Crystal & Space group & System & Method & Result & expt. \\
\hline
Hg$_{3}$(HF)$_{2}$(OH)$_{3}$F$_{3}$ & P2$_{1}$ & - & r²SCAN+rVV10 & E$_{form}$ -1.29 eV/atom & - \\
Sc$_{2}$GaTe & I4$_{1}$/amd & - & r²SCAN & ρ$_{calc}$ 5.28 g/cc; formation energy with respect to competing phases 7 meV/atom; cohesive energy per atom 4.31 eV/atom; DOS(E$_{F}$) 0.67 per eV per atom & - \\
In$_{2}$TeSe & R3m & - & r²SCAN & ρ$_{calc}$ 5.31 g/cc; formation energy with respect to competing phases 20 meV/atom; cohesive energy per atom 2.96 eV/atom & - \\
MoTe & P2$_{1}$3 & - & r²SCANh & magnetic moment per atom 0.00 μB/atom & - \\
TlLa16In14IrO48 & P-1 & - & r²SCANh & E$_{form}$ -2.75 eV/atom & - \\
Ca$_{3}$MgTeSe$_{3}$ & P4/mmm & start: r²SCAN & GW (G0W0@r²SCAN) & computed E$_{g}$ 3.22 eV & - \\
Ag$_{6}$Al$_{5}$Si$_{6}$BO$_{24}$ & P1 & - & HSE & E$_{form}$ -2.36 eV/atom & - \\
NiO & P6$_{3}$/mmc & - & r²SCAN+U & ρ$_{calc}$ 6.72 g/cc; formation energy with respect to competing phases 79 meV/atom & NiO (Fm-3m): density = 6.67 g/cm³ (slightly nickel-deficient) \\